HSE06 ΔSCF on r2SCAN+rVV10 geometries gives an O atom (bonded to C) of intact adsorbed CO on hydroxylated monoclinic HfO₂(001) surface (7.6 bridging OH/nm²) (coverage 0.95 per nm²) (remark: not checked against measurements; less sure, as electrons probably drifted into a level that the hole pulls down) an EB(O 1s) − EB(O 1s, O bonded to C in CO gas) of -1.84 eV.
rev-vdW-DF2//r2SCAN+rVV10 gives the reaction GaMe3 → GaMe2* + Me* (dissociative adsorption) on clean (111) surface of Al (1.10 nm² cell) (remark: r2SCAN+rVV10 missed its lab check on barriers) a ΔE‡ (from the adsorbed state) of 0.05 eV, an ETS − E(separated reactants) of -0.51 eV, a reverse activation energy of 0.18 eV and an overall energy barrier (largest rise from any state to a later one) of 0.05 eV.
optB86b-vdW on r2SCAN geometries predicts that vacancy-mediated In diffusion in hexagonal TaSi₂ (space group P6₂22) (on Si's site, paired with a vacancy of Si, rich limits set by the pure elements or spontaneous vacancies, ignoring other compounds) (remark: the same calculation in r2SCAN missed its lab check; diffusion in real samples may be far faster) has an Ea for diffusion, equilibrium cv, Ta-rich of 1.95 eV and an Ea for diffusion, equilibrium cv, Si-rich of 2.63 eV.
HSE06 hybrid DFT gives a substitutional As impurity at the Si site complexed with a substitutional Cl impurity at the C site in 4H-SiC (on the hexagonal site of Si and the quasi-cubic site of C, net spin 1 μB at charge +3 and 0 μB at charge +2) (remark: the pair isn't bound at some charges; other motions may carry the capture; such barriers missed their lab check, and real ones can be far lower) a non-radiative electron-capture barrier by Marcus theory, starting from charge state +3 of 1.47 eV.